DFT results

1. interstitial H near the interface of SiO2 on 4H-SiC(11-20), 2.2 Å into the amorphous SiO2 from interface 1, bonded to 1 O at charge +1, bonded to 1 O at charge -1: HSE06 (remark: one site in one model; shallow levels aren't counted; includes a wider rearrangement of the stack; the defect moves or rebonds away from this site; the H stays a proton, with its electrons on the stack's own atoms; its depth differs with its charge) stable charge state q at E_F = E_V (4H-SiC) 1 e, most stable charge state when E_F lies at the CBM of 4H-SiC -1 e